DFT results

At the r²SCAN level, IrPd8Pt2 (space group C2/m) shows an electric field gradient (EFG) V_zz at iridium nuclei of -2.07 ×10²¹ V/m², a quadrupole asymmetry parameter for iridium of 0.56, an Ir quadrupolar coupling constant C_Q (absolute value) of 40.8 MHz, a highest-frequency Ir NQR line of 21.4 MHz, an electric field gradient (EFG) V_zz at platinum nuclei of -1.26 ×10²¹ V/m² and a quadrupole asymmetry parameter for platinum of 0.36.

According to r2SCAN with HSE06 band edges, a Si-on-Al substitution (Si_Al) in Al6F21NaRb2 (space group C2) (Wyckoff position 4c at (0.19, 0.22, 0.31), growth conditions giving the defect its lowest formation energy) (remark: By its imaginary polar vibration the perfect crystal would distort at 0 K, and these numbers are for the undistorted form) has a formation energy E_f of the defect with charge +1 for a Fermi level at the top of the valence band of -4.94 eV, a formation energy E_f of the defect with charge 0 for a Fermi level at the top of the valence band of 3.81 eV and a formation energy E_f of the defect with charge -1 for a Fermi level at the top of the valence band of 11.07 eV.

At the r²SCAN level, IrMnNi2 (space group I-4m2) shows an Ir quadrupolar coupling constant C_Q (absolute value) of 10.1 MHz and a highest-frequency Ir NQR line of 5.04 MHz.

According to r²SCAN, the Ti 2p level in Se4Ti5 (space group I4/m) (reference: titanium, in space group 194) has a chemical shift of the core level of -0.05 eV and a final-state part of the XPS binding energy shift of -0.05 eV.

According to r2SCAN with HSE06 band edges, a C-on-Y substitution (C_Y) in C-type O3Y2 (24d: 0.28, 0, 0.25) has a ZPL position for hole capture by a center of charge -2 of 5.09 eV, a relaxation energy for hole capture in charge state -2 of 1.33 eV, a ⟨ħω⟩ (h⁺ capture, initial q = -2) of 87 meV, a lower bound on the Huang–Rhys factor S for hole capture in charge state -2 of 15.2, a classical energy barrier for hole capture by multiphonon emission at charge -2 of 2.67 eV and a photoluminescence peak energy for radiative recombination of a valence-band hole with the defect in charge state -2 of 3.76 eV.

At the r2SCAN+rVV10 level, ZrC (100) on top of ZnAl2S4 (100) shows a shortest nearest-neighbour distance across the interface of 1.95 Å and an interface dipole potential of -0.76 eV.

According to r²SCAN, MgBeSe2 (space group I-42d) has an ordinary refractive index of 2.226 and a refractive index n_c (E ∥ c) of 2.219.

At the r²SCAN level, Ir-193 Mossbauer data on AgIrLa2Mg4 (space group Amm2) shows an Ir Mössbauer ΔE_Q of 5.08 mm/s, an electric field gradient (EFG) V_zz at iridium nuclei of 30.4 ×10²¹ V/m² and a quadrupole asymmetry parameter for iridium of 0.72.

At the r2SCAN + spin-orbit coupling level, Co3Ni (space group P63/mmc) shows a MAE/V of -0.26 MJ/m³ and a magnetocrystalline anisotropy energy of -0.017 meV per magnetic atom.

According to r2SCAN with HSE06 band edges, a vanadium-on-Bi substitution in AgBiF4 (space group P4/mmm) (in the growth limit that most favours this defect) (remark: further charges may be stable) has a formation energy E_f of the defect with charge +2 for a Fermi level at the top of the valence band of -1.94 eV, a formation energy E_f of the defect with charge +1 for a Fermi level at the top of the valence band of -0.78 eV and a formation energy E_f of the defect with charge 0 for a Fermi level at the top of the valence band of 1.44 eV.

According to r²SCAN, CoSiV (space group P21/m) has a DOS-weighted average of E − E_F over occupied V 3d states of -2.03 eV.

At the HSE06 level, a pair made of Al at a substitutional site and Ga at a substitutional site (Al_Ge–Ga_Ge) in Ge shows a net spin moment at charge 0 of 0 Bohr magnetons.

At the r2SCAN + spin-orbit coupling level, MnN5Ti4 (space group I4/m) shows a Mn orbital moment for magnetization along [1 −1 0] of -0.004 Bohr magnetons and a Mn orbital moment for magnetization along [110] of -0.004 Bohr magnetons.

According to r²SCAN, amorphous Co55B24Zr13Fe8 (remark: a learned potential made the glass; the density missed its lab check) has a mean coordination by solid-angle shells of 11.800 and a mean bond length by solid-angle shells of 2.488 Å.

At the r²SCAN level, amorphous Bi40Al34Hf26 oxide (remark: a learned potential made the glass) shows a static dielectric constant of 21.831.

At the r2SCAN + spin-orbit coupling level, Fe14IrGa (space group Cmmm) shows a MAE/V of 0.51 MJ/m³, a magnetocrystalline anisotropy energy of 0.044 meV per magnetic atom, a μ₀H_a of 0.56 T, a magnetic hardness parameter of 0.35 and a BH_max limit of 777 kJ/m³.

At the r²SCAN level, GaIr2Li4Si (space group P-4m2) shows an electric field gradient (EFG) V_zz at iridium nuclei of 3.97 ×10²¹ V/m², a quadrupole asymmetry parameter for iridium of 0.96, an Ir quadrupolar coupling constant C_Q (absolute value) of 78.2 MHz and a highest-frequency Ir NQR line of 44.8 MHz.

At the r2SCAN with HSE06 band edges level, a Mn-on-Si substitution (Mn_Si) in O25P6Si5 (space group R-3) (Wyckoff position 6c at (0, 0, 0.43)) (remark: further charges may be stable) shows a trap level E_t − E_v (+/0) of 1.35 eV and a trap depth E_c − E_t (+/0) of 6.50 eV.

At the r²SCAN level, Rh4IrIn5 (space group P4/mmm) shows an electric field gradient (EFG) V_zz at iridium nuclei of 3.92 ×10²¹ V/m², a quadrupole asymmetry parameter for iridium of 0.00, an Ir quadrupolar coupling constant C_Q (absolute value) of 77.4 MHz and a highest-frequency Ir NQR line of 38.7 MHz.

According to r2SCAN+rVV10 with HSE06 band edges, antisite S on the F sublattice (S_F) in BiFS2Sr (space group P4/nmm) (remark: By its imaginary polar vibration the perfect crystal would distort at 0 K, and these numbers are for the undistorted form) has a full width at half maximum of the emission band at room temperature for hole capture at charge -1 of 0.42 eV.

At the r2SCAN with HSE06 band edges level, interstitial Hf (Hf_i) in BaHfN2 (space group P4/nmm) (in the growth limit that most favours this defect) (remark: further charges may be stable) shows a ΔH_f (E_F = E_VBM + E_g/2) of 0.82 eV.

According to r²SCAN, Se3Ti2 (space group R-3c) has a spin-wave stiffness constant D of 1280 meV Å² and an exchange stiffness of 9.8 pJ/m.

According to r2SCAN + spin-orbit coupling, CsVP2O7 (space group P21/c) has a μ_orb of V (spins ∥ [0.39 0 1]) of -0.042 Bohr magnetons.

At the r2SCAN with HSE06 band edges level, a Ni-on-Sr substitution (Ni_Sr) in O3SeSr (space group P21/m) (in the growth limit that most favours this defect) shows a formation energy E_f of the defect with charge +2 for a Fermi level at the top of the valence band of 1.04 eV and a formation energy E_f of the defect with charge +1 for a Fermi level at the top of the valence band of 0.78 eV.